Calculated properties

Q: What does r²SCAN on r²SCAN+rVV10 geometries give for a surface Mo atom (bonded to 10 Mo, and to 2 C of the adsorbate; 0.2 Å above the adsorbate-free surface's top heavy atom; one of 2 alike) beside intact adsorbed MgCp2 on clean Mo(110) (adsorbate coverage of 0.89 per nm²) (remark: partly dissociated, with a bond stretched by over 18%)?
A: The Bader charge of Mo (ground state) is 0.20 e, the Bader charge of Mo (with the core hole, counting its charge) is -0.25 e and the range of the initial-state Mo 3d5/2 shifts over the like atoms (highest less lowest) is 0.07 eV.

Q: What does DFT-r2SCAN give for an additional molybdenum atom in the amorphous GeSe matrix (charge state +4, ground-state site in each structural model, averaged over models) (remark: a learned potential made the glass; charge or spin leaves the guest in some cells)?
A: The Bader charge of Mo is 1.01 e and the net spin moment is 1 μB.

Q: What does DFT-r2SCAN give for Ti on Mo's site next to a vacancy of S in 2H-MoS2 (P63/mmc) (2H polytype, at the measured lattice, charge 0, atom: Mo with 5 S at 2.32 to 2.39 Å, 2.5 Å from the defect) (remark: the ground state's spin is unsure)?
A: The Bader charge of Mo (ground state) is 1.10 e and the change in the Bader charge of Mo (from the perfect crystal) is -0.14 e.

Q: What does r²SCAN on r²SCAN+rVV10 geometries give for a Mo atom (in F4Mo; bonded to 4 F, and to 2 O of the surface) of reacted MoF6 (split into F4MoO (with O from the slab, on O and Ti) and 2 × F (on Ti)) on bare rutile TiO2(110) (coverage 0.87 per nm²) (remark: other products may be lower)?
A: The Bader charge of Mo (ground state) is 2.96 e.

Task: estimate the r²SCAN on r²SCAN+rVV10 geometries result for a Mo atom (bonded to 2 O and 2 Cl, and to 2 O of the surface) of intact adsorbed MoO2Cl2 on (-111)-oriented monoclinic HfO2 with a hydroxylated surface holding 2.3 terminal OH, 2.3 bridged OH and 2.3 H2O per square nanometre (adsorbate coverage of 0.76 per nm²) (remark: a bond of the surface opens).
Answer: Bader charge of Mo (ground state) 2.63 e

Task: estimate the r²SCAN on r²SCAN+rVV10 geometries result for a Mo atom (in MoO2; bonded to 2 O, and to 2 Ge of the surface) of the adsorbed product of the step MoO2Cl* → MoO2* + Cl* (earlier: MoO2Cl2 dissociates at its bond to Cl) on bare (100)-oriented germanium surface with asymmetric dimers in a primitive (2×2) pattern (adsorbate coverage of 0.78 per nm²) (remark: the product may have lower forms; less sure, as electrons probably drifted into a level that the hole pulls down).
Answer: Bader charge of Mo (with the core hole, counting its charge) 1.18 e and adsorbate's gain of Bader electrons with the core hole (which overstates the charge transfer) 0.93

Q: What does DFT-r2SCAN give for Mo on Si's site in Pd2Si (P-62m) (the lowest of the inequivalent sites)?
A: The Bader charge of Mo is 0.91 e, the magnetic moment of Mo is 0 μB, the relaxation volume is 7.1 Å³, the shortest Mo-Pd distance is 2.56 Å and the shortest Mo-Si distance is 2.61 Å.